Compound; Space group; Case; Theory; Remark; Formation energy [eV]
Sc3Te4; Cmmm; neutral Te-on-Sc antisite (site 2 of 2), 28-atom cell, Sc-rich; DFT-r2SCAN; -; 5.94
Ti3Fe8Pt; P3m1; neutral Fe vacancy (VFe) (site 2 of 4), relative to the pure elements, supercell of 36 atoms; DFT-r2SCAN; doubtful; 0.94
Sc5CO5; C2/m; neutral O vacancy (site 1 of 3), 33-atom cell, from the pure elements; SevenNet-l3i5 (machine-learned potential); -; 6.73
Sn5Ge8C; Cm; neutral Ge on the Sn site (GeSn) (site 1 of 5), relative to the pure elements, supercell of 42 atoms; PET-MAD-S 1.6 (machine-learned potential); -; 0.94
LaY4; R-3m; neutral La vacancy (VLa), Y-rich case, periodic cell with 35 atoms; DFT-HSE06; doubtful: it includes the strain energy of another functional's geometry; 1.86
La8SiBi5; I-4; neutral Bi vacancy (VBi) (site 1 of 2), relative to the pure elements, supercell of 28 atoms; SevenNet-0 (machine-learned potential); -; 2.54
HfMoFe4; F-43m; neutral Mo vacancy (VMo), relative to the pure elements, supercell of 24 atoms; DFT-r2SCAN; doubtful; 2.73
CdSn2S3; Imm2; neutral Cd interstitial (Cd_i), relative to the pure elements, supercell of 30 atoms; DFT (LDA); doubtful: it includes the strain energy of another functional's geometry; 0.86
Ge3Si3N8; P3; neutral Li interstitial (Li_i), relative to the pure elements, supercell of 28 atoms; DFT (LDA); doubtful: it includes the strain energy of another functional's geometry; 0.70
MnFe14Ga; Cmmm; neutral Fe vacancy (VFe) (site 6 of 6), relative to the pure elements, supercell of 32 atoms; r2SCAN+rVV10; doubtful: it includes the strain energy of another functional's geometry; 1.96
Pt3Ag5; R-3m; neutral H interstitial (H_i), Pt-rich case, periodic cell with 32 atoms; DFT-PBEsol; doubtful; -0.15
WCr2; Fd-3m; neutral W vacancy (VW), Cr-rich case, periodic cell with 24 atoms; AM05; doubtful: it includes the strain energy of another functional's geometry; 4.13
AgGeAsO5; C2/c; neutral H interstitial (H_i), relative to the pure elements, supercell of 32 atoms; DFT-r2SCAN; -; 0.97
Ga8P3As2Sb3; P3m1; neutral Ga on the Sb site (GaSb) (site 3 of 3), relative to the pure elements, supercell of 48 atoms; DFT-PBEsol; doubtful; 0.49
Ti6NbMoC4; R3m; neutral C vacancy (next to 1 Mo, 1 Nb and 4 Ti), 24-atom cell, from the pure elements; PET-MAD-S 1.6 (machine-learned potential); -; 2.96
Mg6AlO8; Fm-3m; neutral O vacancy (VO) (5-fold site), relative to the pure elements, supercell of 60 atoms; DFT-r2SCAN; doubtful; 0.28
Ti3Cu2O; P4132; neutral Cu vacancy (VCu), relative to the pure elements, supercell of 24 atoms; DFT (LDA); doubtful: it includes the strain energy of another functional's geometry; 2.31
VNbW2O10; P4mm; neutral O vacancy (Vac_O) (next to 1 V), relative to the pure elements, supercell of 28 atoms; DFT-HSE06; doubtful: it includes the strain energy of another functional's geometry; 2.87
La2MnRh3Sb4; P-4m2; neutral Sb on the Rh site (SbRh) (4-fold site), relative to the pure elements, supercell of 30 atoms; DFT-r2SCAN; -; 2.12
Nb2V3Al; R-3m; neutral Al on the Nb site (Al_Nb), relative to the pure elements, supercell of 24 atoms; DFT (LDA); doubtful: it includes the strain energy of another functional's geometry; 0.43
GaAl4BP6; P1; neutral Al on the P site (AlP) (site 4 of 6), relative to the pure elements, supercell of 24 atoms; revTPSS; doubtful: it includes the strain energy of another functional's geometry; 4.29
ScVAu4; P4/mmm; neutral vanadium vacancy (Vac_V), relative to the pure elements, supercell of 24 atoms; PET-OMat-S (machine-learned potential); -; 0.80
YAu2Al4Si; P4/nmm; neutral Au on the Si site (AuSi), relative to the pure elements, supercell of 32 atoms; DFT-HSE06; doubtful: it includes the strain energy of another functional's geometry; -0.24
KNa2LaCl6; R3; neutral Cl vacancy (VCl) (site 2 of 2), relative to the pure elements, supercell of 30 atoms; DFT-HSE06; doubtful: it includes the strain energy of another functional's geometry; 4.50